Simulation summary

Nd2MnIr2 (space group C2/m)
functional: PBEsol
D(E) averaged from about 0.4 eV below to about 0.4 eV above E<sub>F</sub>: 2.770 states/eV per atom
spin polarisation near the Fermi level: 75.40 %
max. atomic spin moment m<sub>s</sub>: 3.147 Bohr magnetons

Mg<sub>5</sub>TaO<sub>6</sub> (space group C2/m)
functional: rVV10+U+SOC
remark: doubtful: a missing or small moment may come from starting with too little spin, or none
D(E) averaged from about 0.4 eV below to about 0.4 eV above E<sub>F</sub>: 0.433 states/eV per atom